ZrO2(-111) (monoclinic, hydroxylated, bridging OH at 4.5 nm⁻²), surface Zr atom (bonded to 6 O, and to F of the adsorbate; 1.5 Å below the adsorbate-free surface's top heavy atom) beside intact adsorbed ClF3, at a coverage of 0.75/nm² | r2SCAN ΔSCF on r2SCAN+rVV10 geometries (remark: its lab check passed, but had no case like this; its calibration, in a metal, may not carry over; at best metastable, as a reacted form is lower; less sure for a transition metal in a compound) | core-level Zr 3d5/2 binding energy (from the vacuum level of the adsorbate-free surface, calibrated to one measured line): 186.05 eV